TaVCo (Amm2), (111) surface by DFT-r2SCAN -> surface energy 3.05 J/m2
Sc2S3-type Lu2Se3, (001) surface plane by DFT-r2SCAN -> surface energy 0.54 J/m2
AlInCu2Se2S2 (C2), (20-1) surface plane by DFT-r2SCAN -> surface energy 0.50 J/m2
SnCu2Te3 (Imm2), (101) surface plane by r2SCAN+rVV10 -> surface energy 0.42 J/m2
Pd7Fe (Fm-3m), (111) surface plane by DFT-r2SCAN -> surface energy 1.55 J/m2
HfZr4TiSi4 (P4/m), (211) surface by DFT-r2SCAN -> surface energy 1.97 J/m2
RuSbS (P21/c), (100) surface by r2SCAN+rVV10 -> surface energy 1.53 J/m2
CdPdMg (P6_3/mmc), (10-12) surface plane by DFT-r2SCAN (remark: perhaps lowered by a distortion) -> surface energy 1.02 J/m2